DFT results

(101̄2) YHf₂N₃ surface [P3̄m1] / r2SCAN (remark: on (10−12), C next to Y, H to N and Y) / r2SCAN activation energy for dissociation of adsorbed CH₄: 0.93 eV / DFT-r2SCAN reaction barrier for CH₄ dissociation starting from the free molecule and clean surface: 0.796 eV / r²SCAN transition state energy for dissociative chemisorption of CH₄: 0.80 eV
(201̄) Nd₃CuGe₃ surface [C2/m] / r2SCAN (remark: on (20−1), C next to Nd, H to Ge and Nd) / r2SCAN activation energy for dissociation of adsorbed CH₄: 1.28 eV / DFT-r2SCAN reaction barrier for CH₄ dissociation starting from the free molecule and clean surface: 1.123 eV / r²SCAN transition state energy for dissociative chemisorption of CH₄: 1.12 eV